Relaxed structures from a DFT study of these cases:
- interstitial O in Zr4Al3 (P6/mmm)
- interstitial O next to a vacancy of Zr in Zr4Al3 (P6/mmm)
- interstitial O next to a vacancy of Al in Zr4Al3 (P6/mmm)
- O at a vacancy of Al near Al on Zr's site in Zr4Al3 (P6/mmm)

They can include metastable forms and reference structures, such as a clean host or a free molecule. Learned potentials proposed many of the starting structures, and made any amorphous part.

A periodic cell (Al81OZr108), relaxed in r2SCAN:
190
Lattice="0 0 16.1512 16.3255 0 0 -8.1627 14.1383 0" pbc="T T T"
Al 12.239 2.356 0.001
Al 0.003 4.717 0.001
Al 10.885 4.712 0
Al -4.079 7.065 0.003
Al -1.361 7.068 0
Al 6.804 7.068 -0.001
Al 9.525 7.067 0
Al -2.72 9.422 0
Al -1.361 11.779 -0.001
Zr -8.118 14.06 1.331
Zr 5.441 0.001 1.402
Zr -2.709 4.692 1.403
Zr 2.737 4.716 1.4
Zr 8.167 4.714 1.401
Zr -5.439 9.42 1.401
Zr -0.004 9.422 1.401
Zr 5.442 9.427 1.402
Zr 2.709 14.126 1.4
O -0.754 1.305 2.692
Zr 2.812 1.57 2.692
Zr 8.165 1.569 2.692
Zr 13.554 1.579 2.692
Zr 5.444 3.143 2.692
Zr 0.018 3.19 2.692
Zr 10.855 3.151 2.692
Zr 0.006 6.313 2.692
Zr 5.446 6.293 2.692
Zr 10.883 6.282 2.692
Zr -2.719 7.854 2.692
Zr 2.722 7.852 2.692
Zr 8.164 7.859 2.692
Zr -2.725 10.998 2.692
Zr 2.719 10.995 2.692
Zr 8.152 11.017 2.692
Zr 5.397 12.488 2.692
Zr -5.455 12.587 2.692
Zr -0.01 12.568 2.692
Zr 5.441 0.001 3.981
Zr -2.709 4.692 3.981
Zr 2.737 4.716 3.984
Zr 8.167 4.714 3.982
Zr -5.439 9.42 3.983
Zr -0.004 9.422 3.982
Zr 5.442 9.427 3.981
Zr 2.709 14.126 3.984
Zr -8.118 14.06 4.053
Al 8.159 -0.001 5.387
Al 1.361 2.35 5.402
Al 4.086 2.357 5.392
Al 6.803 2.356 5.386
Al 9.519 2.356 5.388
Al 12.239 2.356 5.383
Al 0.003 4.717 5.383
Al 5.445 4.714 5.386
Al 10.885 4.712 5.383
Al -4.079 7.065 5.381
Al -1.361 7.068 5.383
Al 1.363 7.073 5.388
Al 4.084 7.071 5.387
Al 6.804 7.068 5.384
Al 9.525 7.067 5.384
Al -2.72 9.422 5.384
Al 2.721 9.425 5.386
Al 8.164 9.419 5.39
Al -6.788 11.757 5.405
Al -4.076 11.777 5.39
Al -1.361 11.779 5.384
Al 1.358 11.78 5.386
Al 4.079 11.778 5.392
Al 6.802 11.771 5.406
Al -5.432 14.133 5.406
Al 5.447 14.135 5.402
Al -1.375 2.382 5.533
Zr -0.002 0.003 6.829
Zr 10.886 0.003 6.786
Zr -2.727 4.723 6.798
Zr 2.717 4.712 6.786
Zr 8.163 4.713 6.788
Zr -5.439 9.42 6.788
Zr 0 9.426 6.788
Zr 5.444 9.426 6.789
Zr -2.722 14.136 6.789
Zr 2.725 1.572 8.085
Zr 8.161 1.57 8.077
Zr 13.592 1.575 8.101
Zr 5.442 3.143 8.076
Zr 10.877 3.143 8.08
Zr 0.003 3.155 8.101
Zr 0.002 6.29 8.08
Zr 5.443 6.285 8.076
Zr 10.883 6.284 8.077
Zr -2.72 7.855 8.077
Zr 2.722 7.856 8.077
Zr 8.163 7.851 8.079
Zr -2.718 10.995 8.079
Zr 2.72 10.997 8.076
Zr 8.162 10.991 8.084
Zr -5.436 12.565 8.084
Zr -0.001 12.567 8.076
Zr 5.439 12.564 8.085
Zr -0.002 0.004 9.381
Zr 5.443 0 9.366
Zr -2.723 4.717 9.371
Zr 2.725 4.716 9.365
Zr 8.162 4.713 9.365
Zr -5.441 9.424 9.366
Zr 0 9.426 9.365
Zr 5.441 9.424 9.366
Zr 2.716 14.137 9.365
Al 2.726 0 10.767
Al 8.161 0 10.767
Al -1.363 2.361 10.767
Al 1.365 2.361 10.767
Al 4.084 2.358 10.767
Al 6.802 2.357 10.767
Al 9.52 2.357 10.767
Al 12.237 2.358 10.767
Al 0.002 4.72 10.767
Al 5.443 4.714 10.767
Al 10.881 4.714 10.767
Al -4.083 7.071 10.767
Al -1.36 7.073 10.767
Al 1.362 7.072 10.767
Al 4.083 7.07 10.767
Al 6.802 7.069 10.767
Al 9.523 7.069 10.767
Al -2.72 9.426 10.767
Al 2.721 9.426 10.767
Al 8.163 9.423 10.767
Al -6.8 11.778 10.767
Al -4.08 11.78 10.767
Al -1.36 11.781 10.767
Al 1.359 11.781 10.767
Al 4.078 11.78 10.767
Al 6.8 11.777 10.767
Al 5.436 14.137 10.767
Zr -0.002 0.004 12.154
Zr 5.443 0 12.169
Zr -2.723 4.717 12.164
Zr 2.725 4.716 12.17
Zr 8.162 4.713 12.17
Zr -5.441 9.424 12.169
Zr 0 9.426 12.17
Zr 5.441 9.424 12.169
Zr 2.716 14.137 12.17
Zr 13.592 1.575 13.434
Zr 0.003 3.155 13.434
Zr 2.725 1.572 13.45
Zr 8.161 1.57 13.458
Zr 5.442 3.143 13.459
Zr 10.877 3.143 13.455
Zr 0.002 6.29 13.455
Zr 5.443 6.285 13.459
Zr 10.883 6.284 13.458
Zr -2.72 7.855 13.458
Zr 2.722 7.856 13.458
Zr 8.163 7.851 13.456
Zr -2.718 10.995 13.456
Zr 2.72 10.997 13.459
Zr 8.162 10.991 13.45
Zr -5.436 12.565 13.45
Zr -0.001 12.567 13.459
Zr 5.439 12.564 13.45
Zr -0.002 0.003 14.706
Zr 10.886 0.003 14.749
Zr -2.727 4.723 14.737
Zr 2.717 4.712 14.749
Zr 8.163 4.713 14.747
Zr -5.439 9.42 14.747
Zr 0 9.426 14.747
Zr 5.444 9.426 14.746
Zr -2.722 14.136 14.746
Al -1.375 2.382 16.002
Al 8.159 -0.001 16.148
Al 1.361 2.35 16.132
Al 4.086 2.357 16.143
Al 6.803 2.356 16.149
Al 9.519 2.356 16.147
Al 5.445 4.714 16.149
Al 1.363 7.073 16.147
Al 4.084 7.071 16.148
Al 2.721 9.425 16.149
Al 8.164 9.419 16.145
Al -6.788 11.757 16.13
Al -4.076 11.777 16.145
Al 1.358 11.78 16.149
Al 4.079 11.778 16.143
Al 6.802 11.771 16.129
Al -5.432 14.133 16.129
Al 5.447 14.135 16.132

A periodic cell (Al81OZr107), relaxed in r2SCAN:
189
Lattice="0 0 16.1512 16.3255 0 0 -8.1627 14.1383 0" pbc="T T T"
Al 8.166 0.001 -0.001
Al 13.583 0.008 0.026
Al 4.094 2.362 0.005
Al -0.001 4.726 0.005
Al -4.082 7.073 -0.001
Al 4.082 7.07 0.004
Al 6.802 7.069 0
Al 9.523 7.069 0
Al 2.721 9.426 0
Al 8.164 9.422 -0.001
Al -6.784 11.768 0.026
Al 1.36 11.782 0
Al 4.078 11.781 -0.001
Al 6.789 11.759 0.026
Zr 10.89 0.005 1.4
Zr 2.711 4.696 1.394
Zr 8.16 4.714 1.402
Zr 13.603 4.711 1.397
Zr -5.441 9.434 1.4
Zr 0.003 9.424 1.402
Zr 5.443 9.427 1.398
Zr -2.722 14.136 1.397
O 0.715 1.239 2.489
Zr 2.747 1.587 2.658
Zr 8.16 1.57 2.691
Zr 13.513 1.571 2.685
Zr 10.888 3.142 2.69
Zr 0.001 3.173 2.658
Zr 5.462 3.151 2.69
Zr -0.002 6.305 2.69
Zr 5.441 6.281 2.691
Zr 10.884 6.289 2.691
Zr -2.721 7.852 2.691
Zr 2.719 7.853 2.691
Zr 8.162 7.855 2.691
Zr -2.723 11 2.69
Zr 2.721 10.995 2.691
Zr 8.166 10.959 2.687
Zr -5.396 12.488 2.685
Zr 0.004 12.57 2.691
Zr 5.408 12.552 2.687
Zr 8.107 14.041 3.706
Zr 10.884 -0.001 3.985
Zr 2.705 4.685 3.978
Zr 8.158 4.711 3.984
Zr 13.597 4.708 3.984
Zr -5.443 9.426 3.985
Zr 0 9.421 3.984
Zr 5.435 9.414 3.988
Zr -2.721 14.13 3.984
Al 4.075 2.35 5.372
Al 12.247 2.347 5.383
Al 14.98 2.325 5.361
Al 6.802 2.354 5.384
Al 9.522 2.354 5.384
Al -0.003 4.704 5.372
Al 5.437 4.709 5.382
Al 10.883 4.71 5.384
Al -1.362 7.068 5.384
Al 1.36 7.063 5.382
Al 4.077 7.061 5.382
Al 6.799 7.064 5.385
Al 9.522 7.065 5.384
Al 12.243 7.067 5.386
Al -2.722 9.424 5.384
Al 2.718 9.42 5.385
Al 8.159 9.422 5.385
Al -4.091 11.78 5.383
Al -1.362 11.78 5.384
Al 1.358 11.779 5.384
Al 4.08 11.777 5.385
Al 6.799 11.776 5.372
Al 9.506 11.786 5.369
Al -5.476 14.135 5.361
Al -0.001 14.136 5.386
Al 5.454 14.126 5.369
Al 1.363 2.361 5.483
Zr 5.434 0 6.782
Zr -2.717 4.706 6.782
Zr 2.722 4.715 6.794
Zr 8.162 4.71 6.788
Zr -0.002 9.423 6.788
Zr 5.438 9.419 6.79
Zr 10.879 9.425 6.788
Zr 2.723 14.134 6.788
Zr 8.157 14.128 6.751
Zr 2.718 1.565 8.086
Zr 8.163 1.568 8.074
Zr 13.614 1.559 8.072
Zr -0.003 3.136 8.086
Zr 5.439 3.137 8.075
Zr 10.889 3.137 8.073
Zr -0.003 6.279 8.075
Zr 5.441 6.282 8.076
Zr 10.884 6.283 8.075
Zr -2.723 7.853 8.074
Zr 2.72 7.853 8.076
Zr 8.162 7.857 8.076
Zr -2.727 10.999 8.073
Zr 2.723 10.997 8.076
Zr 8.161 11.003 8.077
Zr -5.457 12.57 8.072
Zr -0.001 12.568 8.075
Zr 5.448 12.569 8.077
Zr 0.001 0.001 9.368
Zr 5.44 -0.001 9.365
Zr 10.889 0 9.369
Zr -2.721 4.71 9.365
Zr 2.72 4.711 9.371
Zr 8.163 4.714 9.365
Zr -5.445 9.43 9.369
Zr 0 9.426 9.365
Zr 5.444 9.43 9.371
Al 2.71 -0.001 10.779
Al 8.165 0 10.766
Al 13.618 0 10.785
Al -1.356 2.346 10.779
Al 1.355 2.346 10.782
Al 4.081 2.354 10.772
Al 6.803 2.356 10.765
Al 9.527 2.356 10.766
Al 12.25 2.354 10.772
Al -0.002 4.711 10.772
Al 5.443 4.713 10.766
Al 10.885 4.713 10.766
Al -4.082 7.071 10.766
Al -1.361 7.07 10.765
Al 1.36 7.07 10.766
Al 4.083 7.072 10.766
Al 6.804 7.073 10.768
Al 9.523 7.073 10.768
Al -2.723 9.428 10.766
Al 2.724 9.429 10.768
Al 8.163 9.433 10.777
Al -6.809 11.794 10.785
Al -4.086 11.785 10.772
Al -1.362 11.783 10.766
Al 1.364 11.784 10.768
Al 4.088 11.786 10.777
Al 6.81 11.795 10.787
Zr 5.442 -0.001 12.166
Zr 10.889 0.001 12.17
Zr -2.722 4.712 12.166
Zr 2.722 4.714 12.16
Zr 8.164 4.715 12.165
Zr -5.444 9.431 12.17
Zr 0.001 9.428 12.165
Zr 5.446 9.433 12.172
Zr 0.002 0.004 12.252
Zr 2.718 1.565 13.468
Zr 8.166 1.575 13.455
Zr 13.62 1.56 13.488
Zr -0.004 3.136 13.468
Zr 5.444 3.144 13.455
Zr 10.886 3.144 13.458
Zr 0 6.287 13.455
Zr 5.447 6.287 13.457
Zr 10.883 6.287 13.458
Zr -2.719 7.859 13.455
Zr 2.722 7.861 13.457
Zr 8.164 7.861 13.462
Zr -2.721 11 13.458
Zr 2.726 11.001 13.462
Zr 8.163 11.022 13.503
Zr -5.459 12.575 13.488
Zr 0.003 12.568 13.458
Zr 5.464 12.58 13.503
Zr 5.449 0.005 14.744
Zr 10.878 0.004 14.746
Zr -2.72 4.722 14.744
Zr 2.733 4.734 14.729
Zr 8.165 4.717 14.744
Zr -5.435 9.423 14.746
Zr 0.003 9.429 14.744
Zr 5.439 9.42 14.747
Zr 8.16 14.133 15.07
Al 1.398 2.421 16.02
Al 6.808 2.359 16.145
Al 9.521 2.36 16.148
Al 12.234 2.364 16.141
Al 14.942 2.394 16.124
Al 5.445 4.716 16.148
Al 10.881 4.717 16.149
Al -1.361 7.076 16.145
Al 1.362 7.073 16.148
Al -2.716 9.425 16.148
Al -4.07 11.777 16.141
Al -1.356 11.782 16.149
Al -5.398 14.137 16.124

A periodic cell (Al81OZr107), relaxed in r2SCAN:
189
Lattice="0 0 16.1512 16.3255 0 0 -8.1627 14.1383 0" pbc="T T T"
Al 2.702 0.027 0.024
Al 8.157 -0.001 0.012
Al 13.61 0.009 0.003
Al 4.051 2.374 0.014
Al 6.794 2.358 0.008
Al 9.523 2.354 0.007
Al 12.255 2.356 0.003
Al 10.882 4.712 0.003
Al -1.347 7.039 0.024
Al 1.361 7.033 0.014
Al -4.076 7.067 0.003
Al 9.527 7.071 0.004
Al -2.715 9.417 0.016
Al 2.718 9.417 0.008
Al 8.167 9.428 0.004
Al -6.801 11.788 0.003
Al -4.085 11.792 0.016
Al -1.364 11.78 0.011
Al 1.357 11.777 0.012
Al 4.079 11.783 0.007
Al 6.801 11.781 0.003
Zr 2.812 4.765 1.316
Zr 5.421 0.016 1.412
Zr 10.904 0.012 1.408
Zr 8.16 4.71 1.405
Zr 13.565 4.728 1.387
Zr -5.432 9.431 1.41
Zr 0.003 9.4 1.412
Zr 5.439 9.425 1.405
Zr 8.156 14.096 1.387
Zr 8.147 1.58 2.692
Zr 13.647 1.595 2.692
Zr 2.351 1.894 2.692
Zr 10.911 3.132 2.692
Zr 5.404 3.153 2.692
O 1.41 3.956 2.692
Zr 0.095 5.801 2.692
Zr 5.458 6.293 2.692
Zr 10.901 6.284 2.692
Zr -2.706 7.819 2.692
Zr 2.712 7.816 2.692
Zr 8.155 7.85 2.692
Zr -2.727 10.993 2.692
Zr 2.721 10.979 2.692
Zr 8.172 11.012 2.692
Zr -5.465 12.598 2.692
Zr -0.009 12.562 2.692
Zr 5.447 12.596 2.692
Zr 5.421 0.016 3.972
Zr 10.904 0.012 3.976
Zr 8.16 4.71 3.978
Zr 13.565 4.728 3.997
Zr -5.432 9.431 3.974
Zr 0.003 9.4 3.972
Zr 5.439 9.425 3.978
Zr 8.156 14.096 3.997
Zr 2.812 4.765 4.068
Al 2.702 0.027 5.36
Al 8.157 -0.001 5.372
Al 13.61 0.009 5.381
Al -1.346 2.365 5.414
Al 4.051 2.374 5.369
Al 6.794 2.358 5.376
Al 9.523 2.354 5.376
Al 12.255 2.356 5.381
Al 5.465 4.721 5.406
Al 10.882 4.712 5.38
Al -1.347 7.039 5.36
Al 1.361 7.033 5.369
Al -4.076 7.067 5.381
Al 4.1 7.085 5.406
Al 6.814 7.076 5.389
Al 9.527 7.071 5.38
Al -2.715 9.417 5.367
Al 2.718 9.417 5.376
Al 8.167 9.428 5.38
Al -6.801 11.788 5.381
Al -4.085 11.792 5.367
Al -1.364 11.78 5.373
Al 1.357 11.777 5.372
Al 4.079 11.783 5.376
Al 6.801 11.781 5.38
Al 1.357 2.352 5.575
Al -0.005 4.712 5.575
Zr 5.431 0.007 6.767
Zr 10.885 0.001 6.779
Zr 8.163 4.712 6.781
Zr 13.596 4.711 6.791
Zr -5.436 9.429 6.775
Zr 0.001 9.412 6.767
Zr 5.441 9.426 6.781
Zr 8.157 14.131 6.791
Zr 2.714 4.709 6.851
Zr 2.732 1.552 8.106
Zr 8.162 1.566 8.072
Zr 13.596 1.566 8.088
Zr -0.015 3.133 8.117
Zr 5.451 3.139 8.085
Zr 10.882 3.142 8.074
Zr -0.011 6.303 8.106
Zr 5.448 6.287 8.084
Zr 10.883 6.285 8.075
Zr -2.727 7.857 8.077
Zr 2.724 7.864 8.085
Zr 8.167 7.857 8.077
Zr -2.718 10.998 8.067
Zr 2.716 10.998 8.072
Zr 8.164 10.995 8.075
Zr -5.443 12.561 8.077
Zr -0.002 12.566 8.068
Zr 5.441 12.566 8.074
Zr 10.881 -0.001 9.362
Zr 2.717 4.71 9.392
Zr 8.163 4.711 9.363
Zr 13.599 4.716 9.373
Zr -5.442 9.426 9.361
Zr -0.002 9.433 9.359
Zr 5.441 9.427 9.363
Zr -2.715 14.133 9.359
Zr 8.162 14.132 9.373
Al 1.361 2.349 10.767
Al 4.091 2.349 10.767
Al 6.806 2.353 10.767
Al 9.522 2.354 10.767
Al 12.237 2.354 10.767
Al 14.956 2.351 10.767
Al -0.006 4.717 10.767
Al 5.451 4.712 10.767
Al 10.879 4.713 10.767
Al -1.367 7.079 10.767
Al 1.359 7.081 10.767
Al 4.085 7.077 10.767
Al 6.805 7.071 10.767
Al 9.524 7.07 10.767
Al 12.24 7.074 10.767
Al -2.722 9.429 10.767
Al 2.719 9.43 10.767
Al 8.164 9.425 10.767
Al -4.079 11.779 10.767
Al -1.361 11.782 10.767
Al 1.358 11.783 10.767
Al 4.079 11.782 10.767
Al 6.8 11.778 10.767
Al 9.525 11.776 10.767
Al -5.436 14.128 10.767
Al 0 14.136 10.767
Al 5.436 14.134 10.767
Zr 2.717 4.71 12.143
Zr 10.881 -0.001 12.173
Zr 8.163 4.711 12.171
Zr 13.599 4.716 12.162
Zr -5.442 9.426 12.174
Zr -0.002 9.433 12.176
Zr 5.441 9.427 12.171
Zr -2.715 14.133 12.176
Zr 8.162 14.132 12.162
Zr 2.732 1.552 13.429
Zr 13.596 1.566 13.447
Zr -0.015 3.133 13.418
Zr 5.451 3.139 13.45
Zr -0.011 6.303 13.429
Zr 2.724 7.864 13.45
Zr 8.162 1.566 13.463
Zr 10.882 3.142 13.461
Zr 5.448 6.287 13.45
Zr 10.883 6.285 13.46
Zr -2.727 7.857 13.458
Zr 8.167 7.857 13.458
Zr -2.718 10.998 13.468
Zr 2.716 10.998 13.463
Zr 8.164 10.995 13.46
Zr -5.443 12.561 13.458
Zr -0.002 12.566 13.466
Zr 5.441 12.566 13.461
Zr 2.714 4.709 14.684
Zr 13.596 4.711 14.744
Zr 8.157 14.131 14.744
Zr 5.431 0.007 14.768
Zr 10.885 0.001 14.756
Zr 8.163 4.712 14.754
Zr -5.436 9.429 14.76
Zr 0.001 9.412 14.768
Zr 5.441 9.426 14.754
Al 1.357 2.352 15.96
Al -0.005 4.712 15.96
Al -1.346 2.365 16.121
Al 5.465 4.721 16.129
Al 4.1 7.085 16.129
Al 6.814 7.076 16.146

A periodic cell (Al81OZr107), relaxed in r2SCAN:
189
Lattice="0 0 16.1512 16.3255 0 0 -8.1627 14.1383 0" pbc="T T T"
Al 2.716 0.009 0.003
Al 8.169 -0.001 0.012
Al 13.623 0.027 0.024
Al 4.071 2.356 0.003
Al 6.803 2.354 0.007
Al 9.532 2.358 0.008
Al 12.275 2.374 0.014
Al 5.443 4.712 0.003
Al -1.361 7.033 0.014
Al 1.347 7.039 0.024
Al 4.076 7.067 0.003
Al 6.798 7.071 0.004
Al -2.718 9.417 0.008
Al 2.715 9.417 0.016
Al 8.159 9.428 0.004
Al -6.801 11.781 0.003
Al -4.079 11.783 0.007
Al -1.357 11.777 0.012
Al 1.364 11.78 0.011
Al 4.085 11.792 0.016
Al 6.801 11.788 0.003
Zr 13.514 4.765 1.316
Zr 5.422 0.012 1.408
Zr 10.904 0.016 1.412
Zr 2.76 4.728 1.387
Zr 8.165 4.71 1.405
Zr -5.438 9.425 1.405
Zr -0.003 9.4 1.412
Zr 5.432 9.431 1.41
Zr 8.169 14.096 1.387
Zr 2.679 1.595 2.692
Zr 8.178 1.58 2.692
Zr 13.975 1.894 2.692
Zr 5.415 3.132 2.692
Zr 10.922 3.153 2.692
O -1.41 3.956 2.692
Zr -0.095 5.801 2.692
Zr 5.424 6.284 2.692
Zr 10.867 6.293 2.692
Zr -2.712 7.816 2.692
Zr 2.706 7.819 2.692
Zr 8.17 7.85 2.692
Zr -2.721 10.979 2.692
Zr 2.727 10.993 2.692
Zr 8.154 11.012 2.692
Zr -5.447 12.596 2.692
Zr 0.009 12.562 2.692
Zr 5.465 12.598 2.692
Zr 5.422 0.012 3.976
Zr 10.904 0.016 3.972
Zr 2.76 4.728 3.997
Zr 8.165 4.71 3.978
Zr -5.438 9.425 3.978
Zr -0.003 9.4 3.972
Zr 5.432 9.431 3.974
Zr 8.169 14.096 3.997
Zr 13.514 4.765 4.068
Al 2.716 0.009 5.381
Al 8.169 -0.001 5.372
Al 13.623 0.027 5.36
Al 1.346 2.365 5.413
Al 4.071 2.356 5.381
Al 6.803 2.354 5.376
Al 9.532 2.358 5.376
Al 12.275 2.374 5.369
Al 5.443 4.712 5.38
Al 10.86 4.721 5.406
Al -1.361 7.033 5.369
Al 1.347 7.039 5.36
Al 4.076 7.067 5.381
Al 6.798 7.071 5.38
Al 9.512 7.076 5.389
Al 12.226 7.085 5.406
Al -2.718 9.417 5.376
Al 2.715 9.417 5.367
Al 8.159 9.428 5.38
Al -6.801 11.781 5.38
Al -4.079 11.783 5.376
Al -1.357 11.777 5.372
Al 1.364 11.78 5.373
Al 4.085 11.792 5.367
Al 6.801 11.788 5.381
Al -1.357 2.353 5.575
Al 0.005 4.712 5.575
Zr 5.44 0.001 6.779
Zr 10.895 0.007 6.767
Zr 2.73 4.711 6.791
Zr 8.162 4.712 6.781
Zr -5.441 9.426 6.781
Zr -0.001 9.412 6.767
Zr 5.436 9.429 6.775
Zr -8.157 14.131 6.791
Zr -2.714 4.709 6.851
Zr 2.729 1.566 8.088
Zr 8.164 1.566 8.072
Zr 13.593 1.552 8.106
Zr 0.015 3.133 8.117
Zr 5.444 3.142 8.074
Zr 10.874 3.139 8.085
Zr 0.011 6.303 8.106
Zr 5.442 6.285 8.075
Zr 10.878 6.287 8.084
Zr -2.724 7.864 8.085
Zr 2.727 7.857 8.077
Zr 8.158 7.857 8.077
Zr -2.716 10.998 8.072
Zr 2.718 10.998 8.067
Zr 8.162 10.995 8.075
Zr -5.441 12.566 8.074
Zr 0.002 12.566 8.068
Zr 5.443 12.561 8.077
Zr 5.444 -0.001 9.362
Zr -2.717 4.71 9.392
Zr 2.727 4.716 9.373
Zr 8.162 4.711 9.363
Zr -5.441 9.427 9.363
Zr 0.002 9.433 9.359
Zr 5.442 9.426 9.361
Zr 2.715 14.133 9.359
Zr 8.163 14.132 9.373
Al 12.235 2.349 10.767
Al 14.964 2.349 10.767
Al 1.369 2.351 10.767
Al 4.088 2.354 10.767
Al 6.804 2.354 10.767
Al 9.52 2.353 10.767
Al 0.006 4.717 10.767
Al 5.447 4.713 10.767
Al 10.874 4.712 10.767
Al -4.085 7.077 10.767
Al -1.359 7.081 10.767
Al 1.367 7.079 10.767
Al 4.086 7.074 10.767
Al 6.802 7.07 10.767
Al 9.521 7.071 10.767
Al -2.719 9.43 10.767
Al 2.722 9.429 10.767
Al 8.161 9.426 10.767
Al -6.8 11.778 10.767
Al -4.079 11.782 10.767
Al -1.358 11.783 10.767
Al 1.361 11.782 10.767
Al 4.079 11.779 10.767
Al 6.801 11.776 10.767
Al -5.436 14.134 10.767
Al 0 14.136 10.767
Al 5.436 14.128 10.767
Zr -2.717 4.71 12.143
Zr 5.444 -0.001 12.173
Zr 2.727 4.716 12.162
Zr 8.162 4.711 12.171
Zr -5.441 9.427 12.171
Zr 0.002 9.433 12.176
Zr 5.442 9.426 12.174
Zr 2.715 14.133 12.176
Zr 8.163 14.132 12.162
Zr 2.729 1.566 13.447
Zr 13.593 1.552 13.429
Zr 0.015 3.133 13.418
Zr 10.874 3.139 13.449
Zr 0.011 6.303 13.429
Zr -2.724 7.864 13.449
Zr 8.164 1.566 13.463
Zr 5.444 3.142 13.461
Zr 5.442 6.285 13.46
Zr 10.878 6.287 13.45
Zr 2.727 7.857 13.458
Zr 8.158 7.857 13.458
Zr -2.716 10.998 13.463
Zr 2.718 10.998 13.468
Zr 8.162 10.995 13.46
Zr -5.441 12.566 13.461
Zr 0.002 12.566 13.466
Zr 5.443 12.561 13.458
Zr -2.714 4.709 14.684
Zr 2.73 4.711 14.744
Zr -8.157 14.131 14.744
Zr 5.44 0.001 14.756
Zr 10.895 0.007 14.768
Zr 8.162 4.712 14.754
Zr -5.441 9.426 14.754
Zr -0.001 9.412 14.768
Zr 5.436 9.429 14.76
Al -1.357 2.353 15.96
Al 0.005 4.712 15.96
Al 1.346 2.365 16.121
Al 10.86 4.721 16.129
Al 9.512 7.076 16.146
Al 12.226 7.085 16.129
